DFT results

Formula	System	Functional	Remark	Binding energy Eb of the carbon 1s level with respect to the vacuum level of the surface without adsorbates (calibrated to one measured line) [eV]
hydroxylated α-Al2O3(0001), with 15.3 bridging OH per nm²	C atom (bonded to H and 2 C; one of 7 alike) of intact adsorbed MgCp2, coverage 0.73 per nm²	r²SCAN ΔSCF on r²SCAN+rVV10 geometries	its lab check passed, but had no case like this; partly dissociated, with a bond stretched by over 18%	286.93
(-111) face of monoclinic-phase HfO2 hydroxylated to 2.3 terminal and 2.3 bridging OH nm⁻² with 2.3 coadsorbed H2O nm⁻²	C atom (in C5H5Mg; bonded to H, 2 C and Mg; one of 5 alike) of the adsorbed product of the step O-H* + MgCp2 → O-Mg(C5H5)* + CpH, surface concentration Γ = 0.76 nm⁻²	r²SCAN ΔSCF on r²SCAN+rVV10 geometries	its lab check passed, but had no case like this; the product may have lower forms	288.85
amorphous SiO2 with 2.1 OSiMe3 and 2.1 OH per nm²	C atom (in C4H8O; bonded to 2 H and 2 C; one of 2 alike) of reacted butanal (turned into C5H11O (with CH3 from the slab, on Si)), coverage 0.69 per nm²	r²SCAN ΔSCF on r²SCAN+rVV10 geometries	its lab check passed, but had no case like this; one small patch, and a learned potential made the glass; the surface is metastable, as it has a lower form; other products may be lower	289.31
adsorbate-free wurtzite-type ZnO(10-10)	C atom (in C2H6N; bonded to 3 H and N; one of 2 alike) of the adsorbed product of the step Zr(NMe2)4 → Zr(NMe2)3* + NMe2*, surface concentration Γ = 0.75 nm⁻²	r²SCAN ΔSCF on r²SCAN+rVV10 geometries	its lab check passed, but had no case like this; the product may have lower forms	290.21
(0001)-oriented β-Si3N4 with surface concentrations of 6.0 × 10¹⁴ NH2/cm² and 6.0 × 10¹⁴ NH/cm²	C atom (in C4H12N2Si; bonded to 3 H and N; one of 4 alike) of the adsorbed product of the step N-SiH(NMe2)2* + H → N-Si(NMe2)2* + H2 (earlier: SiH(NMe2)3 binds at N-H and loses NMe2 as HNMe2), surface concentration Γ = 0.67 nm⁻²	HSE06 ΔSCF on r²SCAN+rVV10 geometries	its lab check passed, but had no case like this; the product may have lower forms	290.00